ωB97M-V with measured sublimation enthalpies predicts that the reaction Mo(CH2CHCH2)Cp(CO)2(g) + 7 O2(g) → Mo(s) + 6 CO2(g) + 4 CO(g) + 5 H2(g) (remark: this method missed its lab check) has a reaction enthalpy at 298 K of -27.21 eV.
ωB97M-V with measured sublimation enthalpies predicts that the reaction Ru(acac)3(g) + 15/2 O2(g) → Ru(s) + 6 CO2(g) + 9 CO(g) + 21/2 H2(g) (acac: acetylacetonate) (remark: this method missed its lab check) has a reaction enthalpy at 298 K of -22.67 eV.